Simulation summary

## FeOBr (#29)
r2SCAN+U+rVV10 results
E_exf per unit area: 13.0 meV Å⁻²

## LiTaNb2N4 (#58)
DFT-r2SCAN results
bulk modulus K: 275 GPa

## Ba3V2O7 (#139), face: (0 0 1)
the study of a magnetic slab (r2SCAN) results
bulk-to-surface increase in magnetic moment Δμ of the most strongly magnetic species: -0.02 Bohr magnetons

## YNbO4 (#13), substrate: Si(001)
DFT-r2SCAN results
strain ε at the optimal simple lattice match with Si(001): 2.5 %
minimum coincidence cell area A_min on Si(001) (misfit ≤ 2%): 148 Å²